Calculated properties

compound & space group & case & functional & remark & hole effective mass mh* harmonically averaged over directions [m_0] \\
\hline
C10H6Cl2N2S2 & P-1 & at 1 GPa & MGGAC & doubtful & 5.388 \\
Cd5ZnS3Se3 & P3m1 & - & TPSS & - & 0.289 \\
C12H8AgN5O3 & C2 & at 4 GPa & r2SCAN+D3(BJ)-ATM & doubtful & 3.924 \\
HfTiS4 & C2/m & - & BEEF-vdW & - & 0.314 \\
scheelite-type lutetium orthovanadate & - & -1.2% biaxial strain in the (110) plane & DFT (r2SCAN) & doubtful & 1.970 \\
V4Co5Bi5 & I-4 & - & DFT (PBEsol) & - & 1.726 \\
C6H5AsO3 & P21/m & at 1 GPa & TPSS & doubtful & 2.984 \\
C24H28N2O4 & C2/c & - & SCC-DFTB+LJ (tight binding) & doubtful & 4.508 \\